Calculated properties

We ran r²SCAN on Rb2CsRhF6 (Fm-3m) and found that its formation energy is -2.56 eV per atom.
We ran r2SCAN+SOC on Cu2ZnGaTe4 (I-4) (remark: doubtful: it includes the strain energy of another functional's geometry) and found that its formation energy is -0.32 eV per atom.
We ran PET-OMAD-S (machine-learned potential) on CdZn4S2Se3 (Imm2) and found that its formation energy is -0.69 eV per atom.
When Sn2Si2CGe3 (Cmm2) is calculated with PET-OMAD-S (machine-learned potential), the formation energy is 0.28 eV per atom.
When Sc5Hf3C8 (R-3m) is calculated with r²SCAN, the formation energy is -0.68 eV per atom.
When Mo3IrPtAl3 (P3) (ordered P3 structure with 50% unlike-atom pairs) is calculated with HSE06 (remark: doubtful: it includes the strain energy of another functional's geometry), the formation energy is -0.27 eV per atom.
When In6NP3As2 (Pm) is calculated with LAK (remark: doubtful: it includes the strain energy of another functional's geometry), the formation energy is -0.32 eV per atom.
We ran PET-MAD-S 1.6+D3(BJ) (machine-learned potential) on C10H8BCl2N2 (P-1) and found that its formation energy is -0.24 eV per atom.
When Pd2CuSn (P4/mmm) is calculated with r²SCAN, the formation energy is -0.32 eV per atom.
We ran r²SCAN on MgAuCl3 (R-3) (remark: doubtful: it relaxed to a cell whose proportions differ from the given one's by over 8%) and found that its formation energy is -1.30 eV per atom.
We ran PBEsol on Pb4SnSTe4 (I4mm) and found that its formation energy is -0.36 eV per atom.
When Cs2LiCrH6 (P-3m1) (ferromagnetic configuration) is calculated with LDA, the formation energy is -0.32 eV per atom.